DFT results

According to r2SCAN, MgO2Sr (space group R-3m) has a lowest optical phonon frequency at Γ (imaginary shown as negative) of 154.0 cm-1.

At the PBEsol+D3 level, CaClI (space group C2/m) (at 0.5 GPa) shows a lowest optical phonon frequency at Γ (imaginary shown as negative) of 39.63 cm-1.